Simulation summary

Crystal  Symmetry  Theory  Remark  Result
GeSiO4  P3121  r2SCAN  signs depend on the cell's orientation  ionic contribution to the electro-optic coefficient r11 -0.10 pm/V; ionic contribution to the electro-optic coefficient r41 -0.20 pm/V
SiO2  Cc  r2SCAN  signs depend on the cell's orientation  ionic contribution to the electro-optic coefficient r11 -0.27 pm/V; ionic contribution to the electro-optic coefficient r21 0.08 pm/V; ionic contribution to the electro-optic coefficient r31 0.07 pm/V; ionic contribution to the electro-optic coefficient r53 0.06 pm/V; ionic contribution to the electro-optic coefficient r62 -0.01 pm/V; ionic contribution to the electro-optic coefficient r23 0.06 pm/V
Ca3O5Si  P6_3mc  r2SCAN  signs depend on the cell's orientation  ionic contribution to the electro-optic coefficient r33 1.48 pm/V; ionic contribution to the electro-optic coefficient r13 -0.51 pm/V; ionic contribution to the electro-optic coefficient r51 -0.22 pm/V
CdMg2Se3  Cc  r²SCAN and r²SCAN+rVV10  signs depend on the cell's orientation  ionic contribution to the electro-optic coefficient r33 0.26 pm/V; ionic contribution to the electro-optic coefficient r21 0.11 pm/V; ionic contribution to the electro-optic coefficient r62 0.03 pm/V; ionic contribution to the electro-optic coefficient r11 0.03 pm/V; ionic contribution to the electro-optic coefficient r23 -0.05 pm/V; ionic contribution to the electro-optic coefficient r42 -0.05 pm/V
Ag4HfTe4  I-42m  r²SCAN and r²SCAN+rVV10  signs depend on the cell's orientation  ionic contribution to the electro-optic coefficient r41 1.62 pm/V; ionic contribution to the electro-optic coefficient r63 1.17 pm/V
BiMg2O6Sb  R3  r2SCAN  signs depend on the cell's orientation  ionic contribution to the electro-optic coefficient r33 -1.72 pm/V; ionic contribution to the electro-optic coefficient r51 -1.64 pm/V; ionic contribution to the electro-optic coefficient r11 -1.26 pm/V; ionic contribution to the electro-optic coefficient r41 0.92 pm/V; ionic contribution to the electro-optic coefficient r13 0.72 pm/V; ionic contribution to the electro-optic coefficient r22 -0.54 pm/V
Au2BaS3SeSn  P1  r²SCAN and r²SCAN+rVV10  signs depend on the cell's orientation  ionic contribution to the electro-optic coefficient r22 1.68 pm/V; ionic contribution to the electro-optic coefficient r13 -1.68 pm/V; ionic contribution to the electro-optic coefficient r11 1.58 pm/V; ionic contribution to the electro-optic coefficient r43 -1.33 pm/V; ionic contribution to the electro-optic coefficient r23 1.40 pm/V; ionic contribution to the electro-optic coefficient r32 -0.95 pm/V
BiMg2SbSr  P3m1  r²SCAN and r²SCAN+rVV10  signs depend on the cell's orientation  ionic contribution to the electro-optic coefficient r33 0.07 pm/V; ionic contribution to the electro-optic coefficient r13 -0.37 pm/V; ionic contribution to the electro-optic coefficient r22 -0.03 pm/V; ionic contribution to the electro-optic coefficient r51 -0.05 pm/V